potassium americium chloride (K₂AmCl₆) (P2₁/c) | r2SCAN+rVV10 shifted to the HSE06 gap | theoretical absorption edge offset above Eg: 0.15 eV | energy at which direct absorption first reaches 10 per micrometre: 2.78 eV | α at 589 nm (direct transitions only): 8.3 per μm | maximum theoretical PV efficiency for a 0.5-micrometer-thick absorber (direct absorption only): 20.0 %
lithium strontium lanthanum telluride (LiSr₂LaTe₄) (P2/m) | r2SCAN+rVV10 shifted to the HSE06 gap | theoretical absorption edge offset above Eg: 0.96 eV | energy at which direct absorption first reaches 10 per micrometre: 2.82 eV | α at 589 nm (direct transitions only): 0.073 per μm | maximum theoretical PV efficiency for a 0.5-micrometer-thick absorber (direct absorption only): 8.2 %
strontium nickel palladium oxide (SrNiPdO₄) (Imma) | r2SCAN+U shifted to the HSE06 gap | theoretical absorption edge offset above Eg: 0.73 eV | energy at which direct absorption first reaches 10 per micrometre: 3.20 eV | α at 589 nm (direct transitions only): 0.00 per μm | maximum theoretical PV efficiency for a 0.5-micrometer-thick absorber (direct absorption only): 9.5 %
ThOTe (P4/nmm) | r2SCAN shifted to the HSE06 gap + spin-orbit coupling | theoretical absorption edge offset above Eg: 0.34 eV | energy at which direct absorption first reaches 10 per micrometre: 2.74 eV | α at 589 nm (direct transitions only): 5.7 per μm | maximum theoretical PV efficiency for a 0.5-micrometer-thick absorber (direct absorption only): 23.8 %
TlScSeS (R3m) | r2SCAN+rVV10 shifted to the HSE06 gap | theoretical absorption edge offset above Eg: 1.82 eV | energy at which direct absorption first reaches 10 per micrometre: 3.00 eV | α at 589 nm (direct transitions only): 0.00 per μm | maximum theoretical PV efficiency for a 0.5-micrometer-thick absorber (direct absorption only): 2.2 %
MnGa₂TeSe₃ (P1) | r2SCAN+rVV10 shifted to the HSE06 gap | theoretical absorption edge offset above Eg: 0.07 eV | energy at which direct absorption first reaches 10 per micrometre: 2.88 eV | α at 589 nm (direct transitions only): 0.00 per μm | maximum theoretical PV efficiency for a 0.5-micrometer-thick absorber (direct absorption only): 11.2 %
strontium iron iridium oxide (SrFeIrO₅) (P-1) | r2SCAN+U shifted to the HSE06 gap | theoretical absorption edge offset above Eg: 0.09 eV | energy at which direct absorption first reaches 10 per micrometre: 1.81 eV | α at 589 nm (direct transitions only): 24 per μm | maximum theoretical PV efficiency for a 0.5-micrometer-thick absorber (direct absorption only): 29.6 %
Rb3KCr2Cl9 (P-3m1) | r2SCAN+U+rVV10 shifted to the HSE06 gap | theoretical absorption edge offset above Eg: 0.01 eV | energy at which direct absorption first reaches 10 per micrometre: 0.69 eV | α at 589 nm (direct transitions only): 0.85 per μm | maximum theoretical PV efficiency for a 0.5-micrometer-thick absorber (direct absorption only): 14.4 %
lead iodide (PbI₂) (P6₃mc) | r2SCAN shifted to the HSE06 gap + spin-orbit coupling | theoretical absorption edge offset above Eg: 0.05 eV | energy at which direct absorption first reaches 10 per micrometre: 2.66 eV | α at 589 nm (direct transitions only): 0.99 per μm | maximum theoretical PV efficiency for a 0.5-micrometer-thick absorber (direct absorption only): 19.7 %
Ag₂Cr₂PS₆ (C2/m) | r2SCAN shifted to the HSE06 gap | theoretical absorption edge offset above Eg: 0.15 eV | energy at which direct absorption first reaches 10 per micrometre: 1.94 eV | α at 589 nm (direct transitions only): 31 per μm | maximum theoretical PV efficiency for a 0.5-micrometer-thick absorber (direct absorption only): 25.8 %
cesium copper mercury bromide (Cs₂CuHgBr₆) (I4/mmm) | r2SCAN+rVV10 shifted to the HSE06 gap | theoretical absorption edge offset above Eg: 0.05 eV | energy at which direct absorption first reaches 10 per micrometre: 1.70 eV | α at 589 nm (direct transitions only): 0.00 per μm | maximum theoretical PV efficiency for a 0.5-micrometer-thick absorber (direct absorption only): 24.6 %
RbAg2VBr6 (P1) | r2SCAN+U+rVV10 shifted to the HSE06 gap | theoretical absorption edge offset above Eg: 0.14 eV | energy at which direct absorption first reaches 10 per micrometre: 3.30 eV | α at 589 nm (direct transitions only): 4.4 per μm | maximum theoretical PV efficiency for a 0.5-micrometer-thick absorber (direct absorption only): 23.4 %
magnesium cobalt manganese oxide (MgCo₅MnO₁₂) (P1) | r2SCAN+U+rVV10 shifted to the HSE06 gap | theoretical absorption edge offset above Eg: 0.11 eV | energy at which direct absorption first reaches 10 per micrometre: 2.67 eV | α at 589 nm (direct transitions only): 0.00 per μm | maximum theoretical PV efficiency for a 0.5-micrometer-thick absorber (direct absorption only): 10.8 %
cesium terbium magnesium telluride (CsTbMgTe₃) (Cmcm) | r2SCAN+rVV10 shifted to the HSE06 gap (remark: 4f levels left out) | theoretical absorption edge offset above Eg: 0.13 eV | energy at which direct absorption first reaches 10 per micrometre: 3.00 eV | α at 589 nm (direct transitions only): 0.00 per μm | maximum theoretical PV efficiency for a 0.5-micrometer-thick absorber (direct absorption only): 12.1 %
BaGeP₂ (C2/c) | r2SCAN+rVV10 shifted to the HSE06 gap | theoretical absorption edge offset above Eg: 0.58 eV | energy at which direct absorption first reaches 10 per micrometre: 2.55 eV | α at 589 nm (direct transitions only): 1.6 per μm | maximum theoretical PV efficiency for a 0.5-micrometer-thick absorber (direct absorption only): 16.8 %
calcium palladium fluoride (CaPd₂F₆) (C2/c) | r2SCAN shifted to the HSE06 gap | theoretical absorption edge offset above Eg: 0.03 eV | energy at which direct absorption first reaches 10 per micrometre: 3.16 eV | α at 589 nm (direct transitions only): 0.00 per μm | maximum theoretical PV efficiency for a 0.5-micrometer-thick absorber (direct absorption only): 7.2 %